Calculated properties

| Formula | Method | Remark | Result |
|---|---|---|---|
| NbPd₃ (112) (I4/mmm) on top of Rh (111) (Fm-3m) | r²SCAN+rVV10 | - | ideal work of separation (W_sep) 4.91 J/m2; closest atomic contact across the interface 2.60 Å; contact potential difference Φ(NbPd₃) − Φ(Rh) -0.21 eV |
| Y₂O₃ (110) (Ia-3) on top of ZnTiO₃ (10-14) (R-3) | r²SCAN+rVV10 | - | ideal work of separation (W_sep) 1.69 J/m2; closest atomic contact across the interface 1.86 Å; interface dipole barrier -2.25 eV |
| ZrSi₂ (010) (Cmcm) on top of Fe₂O₃ (01-12) (R-3c) | r²SCAN+rVV10 | this method failed a lab check: work of separation | ideal work of separation (W_sep) 3.03 J/m2 |
| W(110) on KBr(110) (rock salt structure) | r²SCAN+rVV10 | - | interlayer distance at the interface 2.51 Å |